* Sr₄Zr₃HfO₁₂ [P4/mmm, no. 123], P = 2 GPa: HSEsol calculated bandgap 4.85 eV
* Ti3CrB4 [R-3m]: DFT-PBEsol cell volume per atom 10.5 Å3/atom
* Sb₂SO₆ [Ccce, no. 68]: SevenNet-l3i5 (machine-learned potential) cell volume per atom 13.0 Å3/atom
* V5Al4 [I4/mmm], -1% biaxial strain in the (110) plane: MACE-MPA-0 (machine-learned potential) cell volume per atom 14.0 Å3/atom
* Ga₄BN₂P₃ [R3m, no. 160]: DFT-r2SCAN electronic DOS in a window of about ±0.2 eV centered on the Fermi energy 0.067 states/eV per atom
* CrIn [Fd3̄m, no. 227]: WC electronic DOS in a window of about ±0.2 eV centered on the Fermi energy 0.623 states/eV per atom, average band velocity magnitude at EF 3.728 10⁵ m/s, maximum spin magnetic moment on a single atom 2.976 μ_B
* Nb₂PtLi₃ [Pmm2, no. 25]: DFT-r2SCAN electronic DOS in a window of about ±0.2 eV centered on the Fermi energy 0.543 states/eV per atom
* TaCo₅Al₄ [P4/mmm, no. 123], P = 3 GPa: PET-OMat-S (machine-learned potential) cell volume per atom 11.9 Å3/atom
* Ba4AsTe2I [I4/mmm]: mBEEF CBM effective mass 0.41 m₀
* La₂GaTe [Cmcm, no. 63]: PET-MAD-S 1.6 (machine-learned potential) (remark: without LO-TO splitting) top zone-centre optical mode 139 cm^-1
* TaTi₅Pt₂ [P4̄m2, no. 115], cell parameters taken from TaTi₅Fe₂: DFT-PBEsol B0 251 GPa
* PNO₂F₆ [C2/m, no. 12], P = 1 GPa: HSE06+D3 calculated min. direct gap 5.867 eV
* KTaO₃ [Pm3̄m, no. 221], (110)-plane biaxial strain: +2%: DD-PBE0 calculated bandgap 3.48 eV; vs measured: unstrained KTaO3 (perovskite, Pm-3m): band gap = 3.6 eV
* CoAu₃ [I4/mmm, no. 139]: HISS (remark: not the ground state) electronic DOS in a window of about ±0.2 eV centered on the Fermi energy 0.281 states/eV per atom, spin polarisation in the vicinity of the Fermi level -21.32 %, maximum spin magnetic moment on a single atom 2.632 μ_B
* Y₃Ni₃Cd₂N₂ [R3̄m, no. 166]: MS-B86bl (remark: doubtful: it includes the strain energy of another functional's geometry) heat of formation -0.30 eV per atom
* La₂Y₃ScS₉ [P3m1, no. 156]: SevenNet-0+D3(BJ) (machine-learned potential) (remark: without LO-TO splitting) top zone-centre optical mode 288 cm^-1
* In₄NAsSb₂ [P3m1, no. 156]: OFR2 electronic DOS in a window of about ±0.2 eV centered on the Fermi energy 0.205 states/eV per atom
* ZrTeSe₄ [C2/m, no. 12], (100)-plane biaxial strain: -1.5%: HSE06+D3 distance from tellurium to the furthest atom in its first coordination sphere 2.754 Å, ε⊥ (normal to the (100) plane) 0.867 %
* chalcopyrite ZnSiP₂ [I4̄2d, no. 122]: DFT-HSE06 calculated min. direct gap 2.006 eV; vs measured: smallest direct gap = 2.96 eV (300 K, electroreflectance)
* Ca₄ZnCu₅In₂ [Amm2, no. 38], cell parameters taken from Ca₄ZnCu₅Al₂: DFT-PBEsol electronic DOS in a window of about ±0.4 eV centered on the Fermi energy 0.446 states/eV per atom
* MoRu₂Ni [P4/mmm, no. 123], -0.8% strain applied along the [100] axis: DFT-r2SCAN cell volume per atom 13.2 Å3/atom
* CTe2 [Pbcn], +0.8% biaxial strain in the (001) plane: HSEsol calculated min. direct gap 1.617 eV, harmonic mean of the directional hole effective masses 0.492 m₀
* CuFeBr2I2 [P1]: DFT-r2SCAN heat of formation -0.62 eV per atom
* HgSnSe [R3m]: DFT-r2SCAN (remark: doubtful) harmonic mean of the directional hole effective masses 1.092 m₀
* CoFe [C2/m, no. 12]: PBEsol+DMFT largest long-lived d-shell local moment in the paramagnetic state 0.651 μ_B, largest instantaneous d-shell moment m_inst 1.943 μ_B, quasiparticle mass enhancement 1/Z 1.740
* Ir₇Sn [Fm3̄m, no. 225], cell parameters taken from Pt₇Sn: r²SCAN+SOC electronic DOS in a window of about ±0.2 eV centered on the Fermi energy 0.839 states/eV per atom
* GaAl5As6 [Pmm2], at 1 GPa: DFT (LDA) calculated bandgap 1.36 eV
* Pb₆S₂SeTe₃ [C2/m, no. 12], under biaxial strain of +1.5% in the (001) plane, other dimensions fixed: DFT-HSE06 lowest photon energy hν with α ≥ 10 μm⁻¹ 1.803 eV, reflectance R at λ = 589 nm 52.75 %, real part of the complex refractive index at 589 nm 6.043, absorption index k at 589 nm 1.244, real part of the complex refractive index at 193 nm 0.829, absorption index k at 193 nm 1.387
* CdSbAs [P3m1, no. 156]: DFT (LDA) cell volume per atom 23.1 Å3/atom
* BeNi₂Si [P4/mmm, no. 123]: PET-OMat-S (machine-learned potential) cell volume per atom 10.0 Å3/atom
* MnFe₂In [P4/mmm, no. 123]: DFT-HSE06 calculated bandgap 0.00 eV
* C2H6Cl5TaTe [Cmc21], at 3 GPa: r²SCAN+D3(BJ) distance from hydrogen to the furthest atom in its first coordination sphere 1.086 Å, ΔV/V -14.27 %